Crystal	Symmetry	Case	Method	Remark	Result	expt.
RuBiAs	P21/c	(001) surface, 9.0 Å film	rev-vdW-DF2	doubtful: it includes the strain energy of another functional's geometry	E_surf 1.13 J m⁻²	-
cubic Ba2IrZnO6	Fm-3m, No. 225	F substitutional on O, 1/18 substitution	SevenNet-l3i5+D3(BJ) (machine-learned potential)	not the ground state	ΔE_sub -2.07 eV	-
β-H3Fe2O3Cl	-	Cr substitutional on Fe (4-fold site), 1/8 substitution	r2SCAN	-	total magnetic moment per cell 32 μB; maximum local spin moment 3.611 μB	-
MgI2	R-3m	sheet, 1 layer	HSE06+D3	-	calculated band-gap energy 4.62 eV	-
cubic TiPdCuIn	F-43m, No. 216	neutral In-on-Cu antisite, 32-atom cell, chemical potentials of the pure elements	HSE06	doubtful: it includes the strain energy of another functional's geometry	formation energy E_f 0.71 eV	-
monoclinic Pt3SnSeS7	Cm, No. 8	neutral Pt monovacancy (site 1 of 3), 24-atom cell, chemical potentials of the pure elements	PET-MAD-S 1.6+D3(BJ) (machine-learned potential)	-	formation energy E_f 4.02 eV	-
Sc4ZrAg5	P4/mmm	(110) surface, 4.7 Å film	HSE06	-	work function φ 3.67 eV	-
monoclinic Ca3Ir2Si4	C2/m, No. 12	neutral Ir self-interstitial, 27 atoms/cell	HISS	-	electronic DOS in a window of about ±0.4 eV centered on the Fermi energy 0.263 states/eV per atom	-
rhombohedral LaRuPd2Al4	R-3m, No. 166	neutral N in an interstitial position, 32-atom cell, chemical potentials of the pure elements	MACE-MPA-0 (machine-learned potential)	-	formation energy E_f -1.65 eV	-
hexagonal Sc3AgAl3Ge2(10-10)	P-62m, No. 189	t_film = 17.5 Å	BLYP	doubtful: it includes the strain energy of another functional's geometry	E_surf 0.66 J m⁻²	-
cubic Sc2Ni6B(111)	Fm-3m, No. 225	t_film = 13.0 Å	LDA	-	work function φ 4.59 eV	-
Ba4HfSn2RuO12	R-3m	-	PBEsol	-	average volume per atom 14.6 Å³/atom	-
orthorhombic ordered Mg0.4Cd0.6S0.6Se0.4(100)	Imm2, No. 44	t_film = 8.3 Å	r2SCAN	-	ionisation energy 6.16 eV	-
hexagonal La3Rh2AgIn3(10-10)	P-62m, No. 189	t_film = 19.6 Å	SG4	-	calculated band-gap energy 0.00 eV	-
SiP	R3m	sheet, 4 layers	r2SCAN	-	electron affinity χ 4.55 eV	-
orthorhombic ordered ZnS0.625Se0.375	Pmm2, No. 25	neutral Se-on-S antisite (site 3 of 3), 32-atom cell, chemical potentials of the pure elements	AM05	doubtful: it includes the strain energy of another functional's geometry	formation energy E_f 0.10 eV	-
rhombohedral TiTaZnC(11-20)	R3m, No. 160	t_film = 9.2 Å	HISS+SOC	-	work function φ 3.21 eV	-
rhombohedral Au2AgSn4	R-3m, No. 166	Ga substitutional on Sn (4-fold site), 25% Ga substitution	v2-sregTM	-	electronic DOS in a window of about ±0.4 eV centered on the Fermi energy 0.363 states/eV per atom	-
Zr3TiO8	I-42m	neutral Ti-on-Zr antisite (8-fold site), 24-atom cell	GW (G₀W₀@PBEsol)	-	calculated maximum gap around the Fermi energy 4.067 eV; calculated energy gap between occupied and unoccupied states 4.067 eV	-
tetragonal AuTlS2	P4/mbm, No. 127	Ga substitutional on Tl, 1/8 substitution	LDA	-	calculated energy gap between occupied and unoccupied states 0.000 eV	-
A15 Nb3Si	-	Mg substitutional on Nb, 1/24 substitution	PET-OMAD-S (machine-learned potential)	-	ΔE_sub 1.09 eV	-
tetragonal Mn2Fe3Pt2Ni3	P4mm, No. 99	-	HSE06	not the ground state; doubtful: it includes the strain energy of another functional's geometry	ΔEf -0.38 eV/atom	-
tetragonal Ag7Cu	P4/mmm, No. 123	neutral Cu monovacancy, 32-atom supercell, Cu-rich conditions	r2SCAN+SOC	doubtful: it includes the strain energy of another functional's geometry	formation energy E_f 0.40 eV	-
tetragonal ZrTaNb2	P4/mmm, No. 123	W substitutional on Nb, 25% W substitution	r2SCAN	-	electronic DOS in a window of about ±0.4 eV centered on the Fermi energy 1.343 states/eV per atom	-
tetragonal SrMgPdGe2(100)	I-4m2, No. 119	t_film = 4.3 Å	HSE12s	doubtful	electronic DOS in a window of about ±0.2 eV centered on the Fermi energy 0.437 states/eV per atom	-
TiAl3-type Pd3In	I4/mmm, No. 139	Sn substitutional on In, 1/8 substitution	LDA	doubtful: it includes the strain energy of another functional's geometry	ΔE_sub -0.24 eV	-
tetragonal Nb2VAu2(001)	I4/mmm, No. 139	t_film = 15.2 Å	r2SCAN	-	E_surf 1.53 J m⁻²	-
monoclinic ordered In0.8Ga0.2P0.4Sb0.6	C2, No. 5	-	MACE-MPA-0 (machine-learned potential)	-	average volume per atom 30.7 Å³/atom	-
rhombohedral IrTe6I3	R-3c, No. 167	Fe substitutional on Ir, 1/4 substitution	r2SCAN+rVV10	-	cell parameter a 15.51 angstrom; unit cell dimension c 9.969 angstrom; mean dopant–neighbour distance over the 6 closest atoms 2.674 angstrom; relative change in mean atomic volume -0.228 %	-
ScCu5Ga6Si	P1	far pair	HSE06	-	electronic DOS in a window of about ±0.4 eV centered on the Fermi energy 0.213 states/eV per atom	-
tetragonal perovskite BaTiO3	-	-	HSE06	-	cell parameter a 3.957 angstrom; unit cell dimension c 4.109 angstrom	a = 3.98, c = 4.01 Å (tetragonal perovskite, 298 K)
monoclinic AsSe2	C2/m, No. 12	sheet, number of layers: 5	vdW-DF2	-	electron affinity χ 4.65 eV	-